{"formula": "La2MgPdO6", "sg": "P21/c", "case": "electrons", "xc": "HSE06+SOC", "thermopower at 900 K for a doping level of 1e+18 cm⁻³ [μV K⁻¹]": -772, "thermopower at 900 K for a doping level of 1e+19 cm⁻³ [μV K⁻¹]": -574, "thermopower at 900 K for a doping level of 1e+20 cm⁻³ [μV K⁻¹]": -376, "thermopower at 900 K for a doping level of 1e+21 cm⁻³ [μV K⁻¹]": -183}
{"formula": "SrCu2O3", "sg": "Cmmm", "xc": "r2SCAN", "percent change in lattice parameter a per 1% change in volume": 0.18, "percentage b-axis strain at 1% volumetric strain": 0.11, "percentage change in lattice constant c for a volume change of 1%": 0.71}